Relaxed structures from a DFT study of Cu(CF3C(O)CC(CF3)O)(hfac) adsorbed on Al/Cu-terminated η2-CuAl(001) (axes b < c < a)

They can include metastable forms and reference structures, such as a clean host or a free molecule. Learned potentials proposed many of the starting structures, and made any amorphous part.

A slab (Al72C10Cu67F12HO4), relaxed in rev-vdW-DF2 with the first 96 atoms held:
166
Lattice="12.7364 0 0 -3.9308 11.6078 0 0 0 30" pbc="T T F"
Al 2.988 1.012 6
Al 9.356 1.012 6
Cu 0.957 2.48 6.026
Cu 7.325 2.48 6.026
Al 1.677 4.881 6
Al 8.045 4.881 6
Cu -0.354 6.35 6.026
Cu 6.015 6.35 6.026
Al 0.367 8.75 6
Al 6.735 8.75 6
Cu -1.664 10.219 6.026
Cu 4.704 10.219 6.026
Al 0.236 0.08 6.053
Al 6.604 0.08 6.053
Al -1.074 3.949 6.053
Al 5.294 3.949 6.053
Al -2.385 7.819 6.053
Al 3.984 7.819 6.053
Cu 3.058 3.192 7.314
Cu 9.426 3.192 7.314
Cu 1.748 7.061 7.314
Cu 8.116 7.061 7.314
Cu 0.438 10.931 7.314
Cu 6.806 10.931 7.314
Cu 5.284 1.789 7.399
Cu 11.652 1.789 7.399
Cu 3.973 5.659 7.399
Cu 10.341 5.659 7.399
Cu 2.663 9.528 7.399
Cu 9.031 9.528 7.399
Al 0.909 2.464 8.638
Al 7.277 2.464 8.638
Al -0.401 6.334 8.638
Al 5.967 6.334 8.638
Al -1.711 10.203 8.638
Al 4.657 10.203 8.638
Al 3.487 1.181 8.86
Al 9.855 1.181 8.86
Al 2.177 5.05 8.86
Al 8.545 5.05 8.86
Al 0.866 8.919 8.86
Al 7.235 8.919 8.86
Al 4.754 3.767 9.083
Al 11.123 3.767 9.083
Al 3.444 7.636 9.083
Al 9.812 7.636 9.083
Al 2.134 11.505 9.083
Al 8.502 11.505 9.083
Cu 1.69 0.572 10.321
Cu 8.059 0.572 10.321
Cu 0.38 4.442 10.321
Cu 6.748 4.442 10.321
Cu -0.93 8.311 10.321
Cu 5.438 8.311 10.321
Cu 2.605 3.039 10.406
Cu 8.974 3.039 10.406
Cu 1.295 6.908 10.406
Cu 7.663 6.908 10.406
Cu -0.015 10.777 10.406
Cu 6.353 10.777 10.406
Al 3.986 1.35 11.72
Al 10.354 1.35 11.72
Al 0.37 2.282 11.668
Al 6.738 2.282 11.668
Cu 4.707 3.75 11.694
Cu 11.075 3.75 11.694
Al 2.676 5.219 11.72
Al 9.044 5.219 11.72
Al -0.941 6.151 11.668
Al 5.427 6.151 11.668
Cu 3.397 7.62 11.694
Cu 9.765 7.62 11.694
Al 1.366 9.088 11.72
Al 7.734 9.088 11.72
Al -2.251 10.02 11.668
Al 4.117 10.02 11.668
Cu 2.086 11.489 11.694
Cu 8.455 11.489 11.694
Cu 1.75 0.593 12.982
Cu 8.119 0.593 12.982
Cu 0.44 4.462 12.982
Cu 6.808 4.462 12.982
Cu -0.87 8.331 12.982
Cu 5.498 8.331 12.982
Cu 2.666 3.059 13.067
Cu 9.034 3.059 13.067
Cu 1.355 6.928 13.067
Cu 7.723 6.928 13.067
Cu 0.045 10.798 13.067
Cu 6.413 10.798 13.067
Al 4.659 3.734 14.305
Al 11.028 3.734 14.305
Al 3.349 7.604 14.305
Al 9.717 7.604 14.305
Al 2.039 11.473 14.305
Al 8.407 11.473 14.305
Al 7.226 2.45 14.545
Al 5.898 6.312 14.533
Al 4.597 10.176 14.538
Al 0.907 2.493 14.604
Al -0.417 6.314 14.606
Al -1.746 10.166 14.587
Al 3.474 1.173 14.696
Al 9.805 1.155 14.705
Al 8.489 5.037 14.749
Al 0.835 8.904 14.727
Al 2.138 5.044 14.751
Al 7.203 8.903 14.777
Cu 1.279 0.434 16.017
Cu 11.785 1.848 15.96
Cu 10.478 5.724 16.041
Cu 5.445 1.851 16.06
Cu 4.13 5.707 16.079
Cu -1.378 8.141 16.141
Cu 2.834 9.557 16.076
Cu 7.563 0.401 16.157
Cu -0.084 4.272 16.184
Cu 6.281 4.298 16.163
Cu 5.002 8.155 16.179
Cu 9.213 9.595 16.155
Al 1.326 11.217 17.128
Cu 3.322 1.128 17.164
Cu 9.666 1.164 17.166
Al 3.931 3.483 17.153
Al 10.444 3.52 17.213
Al 2.624 7.321 17.157
Cu 0.701 8.827 17.2
Al 7.694 2.619 17.314
Cu 1.981 4.933 17.257
Cu 8.426 4.984 17.253
Al 6.522 6.524 17.256
Cu 7.126 8.913 17.299
Al 5.15 10.382 17.276
Al 7.845 11.455 17.404
Al -1.34 10.321 17.495
Al 1.148 2.455 17.597
Al -0.119 6.413 17.567
Al 9.313 7.371 17.609
Cu 8.966 9.681 18.741
O 12.352 0.333 19.019
O -0.72 6.237 19.227
O -1.853 10.375 19.239
C 0.45 1.428 19.348
F 11.273 2.905 19.574
C 9.826 7.138 19.579
C -1.691 6.682 19.992
C -1.576 11.469 20.013
C 1.685 1.032 20.07
C -0.339 2.393 20.229
F 0.712 10.809 20.215
O 8.21 8.687 20.33
C 8.771 7.573 20.444
F 0.414 3.464 20.571
H 2.101 1.78 20.748
F 6.867 6.226 20.771
C -0.395 11.216 20.925
F 11.918 1.843 21.36
C 8.034 6.587 21.389
C -1.228 6.726 21.456
F -0.017 7.317 21.549
F 3.906 0.699 21.628
F 8.726 5.456 21.617
F -0.664 10.223 21.802
F -1.114 5.48 21.968
F -2.083 7.421 22.247
F 7.721 7.15 22.562

A slab (Al72C10Cu67F12HO4), relaxed in rev-vdW-DF2 with the first 96 atoms held:
166
Lattice="12.7364 0 0 -3.9308 11.6078 0 0 0 30" pbc="T T F"
Al 2.988 1.012 6
Al 9.356 1.012 6
Cu 0.957 2.48 6.026
Cu 7.325 2.48 6.026
Al 1.677 4.881 6
Al 8.045 4.881 6
Cu -0.354 6.35 6.026
Cu 6.015 6.35 6.026
Al 0.367 8.75 6
Al 6.735 8.75 6
Cu -1.664 10.219 6.026
Cu 4.704 10.219 6.026
Al 0.236 0.08 6.053
Al 6.604 0.08 6.053
Al -1.074 3.949 6.053
Al 5.294 3.949 6.053
Al -2.385 7.819 6.053
Al 3.984 7.819 6.053
Cu 3.058 3.192 7.314
Cu 9.426 3.192 7.314
Cu 1.748 7.061 7.314
Cu 8.116 7.061 7.314
Cu 0.438 10.931 7.314
Cu 6.806 10.931 7.314
Cu 5.284 1.789 7.399
Cu 11.652 1.789 7.399
Cu 3.973 5.659 7.399
Cu 10.341 5.659 7.399
Cu 2.663 9.528 7.399
Cu 9.031 9.528 7.399
Al 0.909 2.464 8.638
Al 7.277 2.464 8.638
Al -0.401 6.334 8.638
Al 5.967 6.334 8.638
Al -1.711 10.203 8.638
Al 4.657 10.203 8.638
Al 3.487 1.181 8.86
Al 9.855 1.181 8.86
Al 2.177 5.05 8.86
Al 8.545 5.05 8.86
Al 0.866 8.919 8.86
Al 7.235 8.919 8.86
Al 4.754 3.767 9.083
Al 11.123 3.767 9.083
Al 3.444 7.636 9.083
Al 9.812 7.636 9.083
Al 2.134 11.505 9.083
Al 8.502 11.505 9.083
Cu 1.69 0.572 10.321
Cu 8.059 0.572 10.321
Cu 0.38 4.442 10.321
Cu 6.748 4.442 10.321
Cu -0.93 8.311 10.321
Cu 5.438 8.311 10.321
Cu 2.605 3.039 10.406
Cu 8.974 3.039 10.406
Cu 1.295 6.908 10.406
Cu 7.663 6.908 10.406
Cu -0.015 10.777 10.406
Cu 6.353 10.777 10.406
Al 3.986 1.35 11.72
Al 10.354 1.35 11.72
Al 0.37 2.282 11.668
Al 6.738 2.282 11.668
Cu 4.707 3.75 11.694
Cu 11.075 3.75 11.694
Al 2.676 5.219 11.72
Al 9.044 5.219 11.72
Al -0.941 6.151 11.668
Al 5.427 6.151 11.668
Cu 3.397 7.62 11.694
Cu 9.765 7.62 11.694
Al 1.366 9.088 11.72
Al 7.734 9.088 11.72
Al -2.251 10.02 11.668
Al 4.117 10.02 11.668
Cu 2.086 11.489 11.694
Cu 8.455 11.489 11.694
Cu 1.75 0.593 12.982
Cu 8.119 0.593 12.982
Cu 0.44 4.462 12.982
Cu 6.808 4.462 12.982
Cu -0.87 8.331 12.982
Cu 5.498 8.331 12.982
Cu 2.666 3.059 13.067
Cu 9.034 3.059 13.067
Cu 1.355 6.928 13.067
Cu 7.723 6.928 13.067
Cu 0.045 10.798 13.067
Cu 6.413 10.798 13.067
Al 4.659 3.734 14.305
Al 11.028 3.734 14.305
Al 3.349 7.604 14.305
Al 9.717 7.604 14.305
Al 2.039 11.473 14.305
Al 8.407 11.473 14.305
Al 0.846 2.444 14.541
Al 7.23 2.447 14.543
Al 5.911 6.312 14.529
Al 4.6 10.184 14.533
Al -0.433 6.332 14.578
Al -1.744 10.188 14.608
Al 3.438 1.194 14.732
Al 9.82 1.166 14.717
Al 2.148 5.014 14.74
Al 8.505 5.039 14.725
Al 0.842 8.907 14.718
Al 7.209 8.906 14.759
Cu 10.504 5.684 16.032
Cu 1.246 0.42 16.113
Cu 5.441 1.848 16.06
Cu 11.794 1.868 16.059
Cu -0.059 4.315 16.098
Cu 6.293 4.287 16.138
Cu 4.138 5.723 16.062
Cu -1.367 8.156 16.123
Cu 2.838 9.578 16.066
Cu 7.576 0.414 16.153
Cu 4.999 8.15 16.164
Cu 9.212 9.587 16.164
Al 1.328 11.234 17.134
Cu 3.314 1.154 17.213
Cu 9.692 1.162 17.178
Al 3.999 3.524 17.153
Cu 2.014 4.999 17.237
Cu 8.438 4.979 17.201
Al 2.649 7.367 17.156
Cu 0.707 8.863 17.188
Al 1.283 2.607 17.328
Al 7.752 2.635 17.287
Al 6.512 6.491 17.259
Cu 7.116 8.856 17.254
Al 5.159 10.375 17.258
Al 10.553 3.565 17.523
Al -0.089 6.448 17.515
Al 7.834 11.411 17.462
Al 9.379 7.302 17.603
Al -1.339 10.32 17.552
Cu 8.95 9.468 18.733
F 11.083 3.653 19.123
O -0.568 6.34 19.213
O 8.201 11.388 19.207
O -1.875 10.28 19.281
C 9.894 6.985 19.564
C -1.597 6.597 19.979
F 0.605 11.576 20.091
C -0.145 0.571 20.216
O 8.168 8.397 20.297
C -1.759 11.221 20.26
C 8.79 7.313 20.409
F 10.402 1.368 20.561
C 1.216 0.475 20.681
F 6.924 5.902 20.681
C 11.689 1.359 20.855
C -0.413 11.181 20.945
C 8.086 6.266 21.31
F -0.095 9.929 21.338
H 1.477 1.122 21.517
F 8.807 5.146 21.486
C -1.181 6.511 21.456
F 0.006 7.12 21.657
F -1.049 5.224 21.844
F 11.977 2.167 21.858
F 3.592 0.385 22.017
F -2.086 7.104 22.278
F 7.759 6.77 22.508

A slab (Al72C10Cu67F12HO4), relaxed in rev-vdW-DF2 with the first 96 atoms held:
166
Lattice="12.7364 0 0 -3.9308 11.6078 0 0 0 30" pbc="T T F"
Al 2.988 1.012 6
Al 9.356 1.012 6
Cu 0.957 2.48 6.026
Cu 7.325 2.48 6.026
Al 1.677 4.881 6
Al 8.045 4.881 6
Cu -0.354 6.35 6.026
Cu 6.015 6.35 6.026
Al 0.367 8.75 6
Al 6.735 8.75 6
Cu -1.664 10.219 6.026
Cu 4.704 10.219 6.026
Al 0.236 0.08 6.053
Al 6.604 0.08 6.053
Al -1.074 3.949 6.053
Al 5.294 3.949 6.053
Al -2.385 7.819 6.053
Al 3.984 7.819 6.053
Cu 3.058 3.192 7.314
Cu 9.426 3.192 7.314
Cu 1.748 7.061 7.314
Cu 8.116 7.061 7.314
Cu 0.438 10.931 7.314
Cu 6.806 10.931 7.314
Cu 5.284 1.789 7.399
Cu 11.652 1.789 7.399
Cu 3.973 5.659 7.399
Cu 10.341 5.659 7.399
Cu 2.663 9.528 7.399
Cu 9.031 9.528 7.399
Al 0.909 2.464 8.638
Al 7.277 2.464 8.638
Al -0.401 6.334 8.638
Al 5.967 6.334 8.638
Al -1.711 10.203 8.638
Al 4.657 10.203 8.638
Al 3.487 1.181 8.86
Al 9.855 1.181 8.86
Al 2.177 5.05 8.86
Al 8.545 5.05 8.86
Al 0.866 8.919 8.86
Al 7.235 8.919 8.86
Al 4.754 3.767 9.083
Al 11.123 3.767 9.083
Al 3.444 7.636 9.083
Al 9.812 7.636 9.083
Al 2.134 11.505 9.083
Al 8.502 11.505 9.083
Cu 1.69 0.572 10.321
Cu 8.059 0.572 10.321
Cu 0.38 4.442 10.321
Cu 6.748 4.442 10.321
Cu -0.93 8.311 10.321
Cu 5.438 8.311 10.321
Cu 2.605 3.039 10.406
Cu 8.974 3.039 10.406
Cu 1.295 6.908 10.406
Cu 7.663 6.908 10.406
Cu -0.015 10.777 10.406
Cu 6.353 10.777 10.406
Al 3.986 1.35 11.72
Al 10.354 1.35 11.72
Al 0.37 2.282 11.668
Al 6.738 2.282 11.668
Cu 4.707 3.75 11.694
Cu 11.075 3.75 11.694
Al 2.676 5.219 11.72
Al 9.044 5.219 11.72
Al -0.941 6.151 11.668
Al 5.427 6.151 11.668
Cu 3.397 7.62 11.694
Cu 9.765 7.62 11.694
Al 1.366 9.088 11.72
Al 7.734 9.088 11.72
Al -2.251 10.02 11.668
Al 4.117 10.02 11.668
Cu 2.086 11.489 11.694
Cu 8.455 11.489 11.694
Cu 1.75 0.593 12.982
Cu 8.119 0.593 12.982
Cu 0.44 4.462 12.982
Cu 6.808 4.462 12.982
Cu -0.87 8.331 12.982
Cu 5.498 8.331 12.982
Cu 2.666 3.059 13.067
Cu 9.034 3.059 13.067
Cu 1.355 6.928 13.067
Cu 7.723 6.928 13.067
Cu 0.045 10.798 13.067
Cu 6.413 10.798 13.067
Al 4.659 3.734 14.305
Al 11.028 3.734 14.305
Al 3.349 7.604 14.305
Al 9.717 7.604 14.305
Al 2.039 11.473 14.305
Al 8.407 11.473 14.305
Al 7.218 2.446 14.549
Al 0.852 2.484 14.535
Al 5.901 6.311 14.533
Al 4.6 10.18 14.536
Al -0.421 6.314 14.586
Al -1.754 10.167 14.568
Al 9.81 1.162 14.709
Al 8.485 5.034 14.75
Al 0.845 8.903 14.707
Al 3.432 1.175 14.807
Al 2.139 5.024 14.751
Al 7.202 8.899 14.78
Cu 1.268 0.447 16.022
Cu 11.803 1.85 16.011
Cu 10.476 5.729 16.036
Cu 5.432 1.84 16.08
Cu 4.135 5.711 16.071
Cu -1.367 8.122 16.106
Cu 2.849 9.554 16.068
Cu 9.217 9.604 16.144
Cu 7.562 0.401 16.164
Cu -0.087 4.306 16.163
Cu 6.282 4.297 16.168
Cu 5.017 8.157 16.178
Al 1.345 11.207 17.128
Cu 9.663 1.163 17.166
Al 3.958 3.486 17.151
Al 10.41 3.529 17.171
Al 2.653 7.335 17.161
Cu 0.723 8.823 17.165
Al 7.684 2.619 17.322
Cu 2.003 4.961 17.251
Cu 8.42 4.992 17.257
Al 6.53 6.531 17.259
Cu 7.15 8.915 17.311
Al 5.157 10.379 17.274
Cu 3.31 1.093 17.375
Al 1.229 2.565 17.411
Al -1.296 10.26 17.415
Al 7.828 11.441 17.418
Al -0.091 6.434 17.54
Al 9.329 7.37 17.611
Cu 9.077 9.721 18.702
O 12.256 0.277 19.113
O -1.739 10.592 19.132
O -0.652 6.31 19.22
C 2.628 0.335 19.289
C 0.262 1.298 19.564
F 11.102 2.805 19.639
C 9.903 7.237 19.58
C 1.638 1.329 19.678
F 0.926 11.181 19.831
C -1.593 6.824 19.978
H 2.044 2.205 20.189
C 3.803 0.35 20.26
C -0.537 2.332 20.346
O 8.308 8.803 20.337
F 4.299 1.604 20.442
C 8.878 7.697 20.467
F 0.19 3.412 20.687
F 7.04 6.287 20.887
F 0.063 7.821 21.34
C -1.053 7.054 21.396
F 11.69 1.789 21.469
C 8.195 6.73 21.469
F -0.459 11.476 21.48
F 8.943 5.645 21.748
F -0.721 5.89 21.995
F -1.939 7.694 22.198
F 7.873 7.34 22.617
